| compound | space group | case | method | remark | result |
|---|---|---|---|---|---|
| H loss from adsorbed N₂H₄ to give NH₂NH* and H* on Ir(211) after preadsorption of 1.6 C5H5 per nm² | - | 1.82 nm² of surface per periodic cell | rev-vdW-DF2 | this method missed its lab check on clean surfaces' barriers; any barrier to entering the layer is left out | energy of the transition state relative to the gas-phase reactant -1.05 eV |
| Zn on Si's site near the interface of amorphous SiO2 on amorphous InGaZnO4 | - | 2.3 Å into the amorphous SiO2 from interface 1, at a site bonded to 4 O | HSE | one site in one model | net spin moment (charge state 0) 0.00 μB; length of the Zn atom's shortest bond, to O (charge state 0) 1.763 Å; intrinsic atomic orbital (IAO) charge of the Zn atom (charge state 0) 1.51 e |
| solid Hf2(acac)2(OiPr)6 | - | molecular crystal, space group P-1, 1 formula unit per primitive cell, hypothetical packing copied from the Zr analogue | rev-vdW-DF2 | this method missed its lab check on differences between like compounds; melting and decomposition are ignored; this method overstates metal-organics' vapor pressures, on average over tenfold; this functional's sublimation energies depend on the pseudopotentials | log10 of the vapor pressure in Pa (25 °C) -6.3; log10 of the vapor pressure in Pa (100 °C) -0.5; log10 of the vapor pressure in Pa (150 °C) 2.2; log10 of the vapor pressure in Pa (200 °C) 4.3; sublimation temperature at a vapor pressure of 1 Torr 422 K |
| monoclinic HfO2 | P21/c | Ba on Hf's site next to Ta on Hf's site, charge -2, spin 1/2, about C1 symmetry, nucleus: Ba with 7 O at 2.36 to 2.59 Å, part of the defect, 3.35 Å from the atom with the most spin | PBEsol on HSE06 geometries | the sign means little, as η is near 1 | quadrupole coupling eQVzz/h of ¹³⁷Ba -82.4 MHz |
| Si₃N₄/Si(001) | - | N atom (bonded to 1 H at 1.02 Å and 2 Si at 1.72 to 1.74 Å; bonded to the added H; 0.1 Å into the amorphous Si3N4 from the interface) at interstitial H (charge +1; 0.9 Å into the amorphous Si3N4 from the interface) in a stack | PBEsol ΔSCF on HSE06 geometries | atoms' shifts narrowly missed their lab check; one small model of the interface; a bond of the stack has broken | core-level N 1s binding-energy shift (relative to the mean line inside the amorphous Si3N4 without the defect) 0.13 eV; initial-state part of the N 1s shift (relative to the mean line inside the amorphous Si3N4 without the defect) 0.27 eV; final-state (screening) part of the N 1s shift (relative to the mean line inside the amorphous Si3N4 without the defect) -0.14 eV |
| amorphous phase of In-Ga-Zn-O with 3:2:1 cation stoichiometry | - | O atom (bonded to 3 In and 1 Ga at 1.89 to 2.37 Å), defect-free quenched configuration #7 | LAK on r2SCAN geometries | such values missed their lab check; a learned potential made the glass | quadrupole coupling C_Q of ¹⁷O 3.44 MHz |
| Al(CH₂CHCH₂)Cl₂ on the Al-terminated (100) surface of NiAl | - | - | rev-vdW-DF2 | this method missed its lab check on binding energies | harmonic free energy of adsorption at 10 Pa (200 °C) -1.79 eV; harmonic free energy of adsorption at 10 Pa (300 °C) -1.47 eV; harmonic free energy of adsorption at 10 Pa (400 °C) -1.16 eV |
| amorphous phase of In-Ga-Zn-O with 2:1:3 cation stoichiometry | - | Zn atom (with a share of the trapped electrons; neighbours O at 1.95 and 2.04 Å; H at 1.74 Å; nearest metal In at 2.57 Å; 1.15 Å from the defect) at an O vacancy holding one H (charge -1; as H on metal; the missing O was bonded to 1 In and 2 Zn; nearest metals Zn at 1.2 Å, In at 1.8 Å, Zn at 2.0 Å, Zn at 3.2 Å and Zn at 3.3 Å) | r²SCAN | a learned potential made the glass; it may ionize in a larger cell; metals trap two of the electrons, and in HSE06 such forms are almost never as stable as charge +1 | gain of s electrons in the atom's sphere (relative to the same atom without the defect) 0.07 |
| GaN (wurtzite), Sr content 4.17% and Ti content 4.17% of cation sites | - | 0 GPa, one Ga₄₄Sr₂Ti₂N₄₈ quasirandom supercell, lowest of the unconstrained ferroelectric switching paths found, 48 formula units | r²SCAN | not checked against measurements | switching barrier 98.9 meV per formula unit |
| fluorinated wurtzite ZnO(10-10), with 11.9 F per nm² | - | F atom (in F6W; bonded to W, and to Zn of the surface; one of 3 alike) of reacted WF6 (split into F5W (on O and Zn) and F (on Zn)), coverage 0.75 per nm² | r2SCAN ΔSCF on r2SCAN+rVV10 geometries | not checked against measurements; the surface is metastable, as it has a lower form; other products may be lower | core-level F 1s binding-energy shift (relative to F bonded to W in gaseous WF6) -1.31 eV; initial-state part of the F 1s shift (relative to F bonded to W in gaseous WF6) -0.08 eV; final-state (screening) part of the F 1s shift (relative to F bonded to W in gaseous WF6) -1.23 eV |
| diamond cubic Si | Fd-3m | N on Si's site next to Te on Si's site, in its lowest form at each charge | HSE | - | relaxation volume (charge +1, Fermi level at the valence band top) -9.8 Å³; relaxation volume (charge +1, Fermi level at the conduction band bottom) -12.6 Å³; slope of the formation energy with tensile biaxial strain in the (001) plane (charge +1, Fermi level at the valence band top) 75 meV/%; slope of the formation energy with tensile strain under uniaxial stress along [110] (charge +1, Fermi level at the valence band top, minimum over orientations) -44 meV/%; slope of the formation energy with tensile strain under uniaxial stress along [110] (charge +1, Fermi level at the valence band top, maximum over orientations) 114 meV/% |
| ZnO, layered hexagonal, buckling suppressed by constraint, Ge dopant on 4.17% and compensating V_cation on 4.17% of cation sites | - | unstressed, disorder represented by a single Zn₄₄Ge₂O₄₈ quasirandom cell | r²SCAN | not checked against measurements | lattice constant a 3.415 Å; lattice constant c 4.458 Å |
| germanium (Ge) | - | vacancy–vacancy complex (Vac_Ge–Vac_Ge), spin state with total moment 2 μB for defect charge -2 and 1 μB for defect charge -3 | DD-r2SCAN | the spin is unsure; a lower electronic state was found; less sure for a partly filled level; from an extrapolated curve; such barriers missed their lab check, and real ones can be far lower | classical capture barrier from the configuration-coordinate curves (electron capture at charge -2) 0.25 eV; classical capture barrier from the configuration-coordinate curves (hole capture at charge -3) 1.54 eV |
| SiBr₃N(CH₃)₂* dissociation to SiBr₂N(CH₃)₂* + Br* over Si-terminated HfSi(210) (lattice constants b < c < a) | - | - | r2SCAN+rVV10//rev-vdW-DF2 | not checked against measurements; a bond is so stretched that an adsorbate may be little more than its pieces | reaction energy (each species adsorbed separately) -1.62 eV |
| clean MgO(100) after replacing O with 2 F at 11.4 nm⁻² | - | recoil ejection of MgF from the surface, MgF kicked as a unit along the outward surface normal, shared ligands included, bound by 4 Mg-F and 1 F-Mg bonds, Mg 0.45 Å below the topmost atom, 1.41 nm² supercell, T = 0 K | r²SCAN | not checked against measurements | frozen-atom removal energy (to take neutral MgF far away with every atom frozen) 10.69 eV |
| amorphous indium gallium oxide with an atomic In:Ga ratio of 1:2 | - | Ga atom (bonded to 5 O; 2.69 Å from the defect) at an O vacancy holding two H (charge +2; as one H on metal and a hydroxyl; the missing O was bonded to 2 Ga; nearest metals Ga at 1.8 Å, Ga at 2.0 Å, Ga at 2.7 Å, In at 3.3 Å and In at 3.5 Å) | r²SCAN | such values missed their lab check; a learned potential made the glass | quadrupole coupling C_Q of ⁷¹Ga 14.6 MHz; field-gradient asymmetry η 0.14 |